Simulation summary

Calculations on the RhIrBaP₂ (100) surface [No. 119] (film 3.9 angstroms in thickness) with PBEsol yield a density of states within about 0.2 eV of the Fermi level of 1.034 states/eV per atom.
With BEEF-vdW, we obtain for a (001) film of Ti3SiC (about 12 Å thick (on the ordered crystal's own axes), with Ta for the outermost Ti) a density of states within about 0.2 eV of the Fermi level of 0.643 states/eV per atom.
Calculations on Tl₃Sr [No. 221] with r²SCAN yield a density of states within about 0.2 eV of the Fermi level of 0.592 states/eV per atom and a mean Fermi velocity of 8.705 10⁵ m/s.
Calculations on a (100) film of LaRhPdP2 (about 8 Å thick (on the ordered crystal's own axes)) with vdW-DF3-opt2 yield a density of states within about 0.2 eV of the Fermi level of 0.607 states/eV per atom.